Simulation summary

We ran PET-OMat-S (machine-learned potential) on VWN2 (space group P3m1) and found that its bulk elastic modulus is 352 GPa. When ordered Nb0.5Ta2.5ZrSi2 (space group Cmm2) is calculated with MACE-MPA-0 (machine-learned potential), the bulk elastic modulus is 199 GPa.